First-principles data

Q: What does DFT (r2SCAN) give for the (101̄0) facet of AgAlLa₄Zn₂ (R3̄m) (7.6 Å film)?
A: The mean density of states in a window of roughly ±0.2 eV centred on EF is 1.058 states/eV per atom.

Q: What does v2-sregTM give for the (101) surface of Ta2Rh (I4/mcm) (11.9 Å film)?
A: The WF is 4.52 eV.

Q: What does r2SCAN+SOC give for Mg₆Sn₂Sr (P4/mmm)?
A: The mean density of states in a window of roughly ±0.4 eV centred on EF is 0.333 states/eV per atom.

Q: What does DFT (r2SCAN) give for substitutional Al on the Zn site (Al_Zn) in Pt₂RhZn₄ (I4/mmm) (6.25% Al)?
A: The mean density of states in a window of roughly ±0.4 eV centred on EF is 0.278 states/eV per atom.

Q: What does DFT (PBEsol) give for the (100) facet of matlockite-type gadolinium oxychloride (7.8 Å film)?
A: The ionization potential (IP) is 5.88 eV.

Task: estimate the DFT (r2SCAN) result for the (101̄1) facet of Fe₆Si₆Y (P6/mmm) (7.4 Å film).
Answer: γ_surf 1.86 J/m^2

Task: estimate the hybrid DFT (HSE06) result for a neutral vacant N site (Vac_N) (next to 3 Mo and 1 W) in MoN₆Ta₂W₃ (P3m1) (48-atom cell).
Answer: mean density of states in a window of roughly ±0.4 eV centred on EF 0.404 states/eV per atom

Q: What does r2SCAN+D3(BJ) give for substitutional Se on the Te site (Se_Te) (site 3 of 3) in Mo₂S₅Te₃V₂ (Cm) (1 in 6)?
A: The lattice parameter a is 26.37 Å, the b lattice parameter is 3.226 Å, the unit-cell parameter c is 5.720 Å, the mean dopant–neighbour distance over the 3 closest atoms is 2.494 Å and the ΔV_atom/V_atom is -1.292 %.

Q: What does hybrid DFT (HSE06) give for the (010) facet of BrTe₂ThTl (P2₁/m) (6.7 Å film)?
A: The γ_surf is 0.32 J/m^2.

Task: estimate the HSE12 result for the (101̄0) facet of BaNi₂Si (P6₃/mmc) (13.9 Å film).
Answer: mean density of states in a window of roughly ±0.2 eV centred on EF 0.516 states/eV per atom

Task: estimate the DFT (PBEsol) result for SnHg3Se4 (Pmn21).
Answer: cell volume per atom 30.6 A^3/atom

Q: What does DFT (r2SCAN) give for the (100) facet of AlCaPdSi₂ (I4̄m2) (8.1 Å film) (remark: doubtful)?
A: The mean density of states in a window of roughly ±0.2 eV centred on EF is 0.327 states/eV per atom.

Q: What does hybrid DFT (HSE06) give for In₂La₃Zn (P3̄m1)?
A: The theoretical band gap is 0.00 eV.

Q: What does DFT (PBEsol) give for As₈MoNb₂Ta (Pm)?
A: The E_f is -0.50 eV atom⁻¹.

Task: estimate the DFT-LDA result for substitutional Rh on the In site (Rh_In) in hexagonal GaInO₃ (1 in 6) (remark: doubtful: it includes the strain energy of another functional's geometry).
Answer: energy of substitution 2.44 eV

Q: What does hybrid DFT (HSE06) give for a neutral He interstitial defect (Heᵢ) in Ca₅Ge₃ (I4/mcm) (32-atom cell) (remark: doubtful: the average over energy may be far from the value at the Fermi level itself, and can even change the other way)?
A: The mean density of states in a window of roughly ±0.4 eV centred on EF is 0.353 states/eV per atom.

Task: estimate the r2SCAN+D3(BJ) result for Mo₃Nb₃Si₂ (R32).
Answer: mean density of states in a window of roughly ±0.4 eV centred on EF 0.408 states/eV per atom

Q: What does BLYP give for the (001) facet of Co₃Si (Cmcm) (10.9 Å film) (remark: doubtful)?
A: The DOS spin polarization near EF is -32.86 %.

Task: estimate the DFT (r2SCAN) result for the (101) facet of Br₄CoCu₂ (I4̄2m) (4.9 Å film).
Answer: ionization potential (IP) 5.63 eV

Task: estimate the DFT (r2SCAN) result for a neutral vacant Si site (Vac_Si) (6-fold site) in HfIr₆Si₄ (P6̄m2) (33-atom cell).
Answer: mean outward NN displacement Δr around the defect -0.022 Å and maximum host-atom displacement Δr_max 0.497 Å

Task: estimate the DFT-LDA result for substitutional Ir on the Rh site (Ir_Rh) (5-fold site) in HfRh₆Si₄ (P6̄m2) (1 in 18).
Answer: mean density of states in a window of roughly ±0.4 eV centred on EF 0.410 states/eV per atom

Task: estimate the r2SCAN+rVV10 result for the (110) facet of Ca₂SrZn₃ (P4/mmm) (10.4 Å film).
Answer: mean density of states in a window of roughly ±0.2 eV centred on EF 0.844 states/eV per atom

Q: What does LDA (VWN) give for the (0001) facet of MoPd₂ (R3̄m) (20.2 Å film)?
A: The mean density of states in a window of roughly ±0.2 eV centred on EF is 1.103 states/eV per atom.

Q: What does HISS give for a neutral Sn antisite on the Au site (Sn_Au) in AuSnZr₆ (Pm3̄) (32-atom cell)?
A: The mean density of states in a window of roughly ±0.4 eV centred on EF is 0.657 states/eV per atom.

Task: estimate the r2SCAN+D3(BJ)-ATM result for the (100) facet of ordered Cd₀.₄Zn₀.₆Se (I4̄m2) (8.2 Å film).
Answer: ionization potential (IP) 5.91 eV

Task: estimate the DFT (PBEsol) result for the (001) facet of Cl₆HoNa₃ (P2₁/c) (5.0 Å film).
Answer: ionization potential (IP) 6.11 eV

Task: estimate the PBEsol+DMFT result for GaRuSr₂ (R3m).
Answer: theoretical band gap 0.00 eV

Q: What does HISS give for the (010) facet of silicon (Si) (P2₁/m) (11.5 Å film, hydrogen-capped)?
A: The ionization potential (IP) is 5.39 eV.

Q: What does DFT (PBEsol) give for a neutral Pd antisite on the Mg site (Pd_Mg) in MgPd₄Sb (C2/m) (36-atom cell)?
A: The mean outward NN displacement Δr around the defect is -0.003 Å and the maximum host-atom displacement Δr_max is 0.102 Å.

Q: What does LAK give for HfS₄Sn (Imma)?
A: The hole effective mass mh* harmonically averaged over directions is 0.813 mₑ.

Q: What does LDA+U give for Br₂CoCrTe₂ (P1̄)?
A: The largest single-site spin moment (m_max) is 3.413 μB.

Task: estimate the optB88-vdW result for ScSe5 (Cmcm) (remark: doubtful).
Answer: mean density of states in a window of roughly ±0.4 eV centred on EF 0.408 states/eV per atom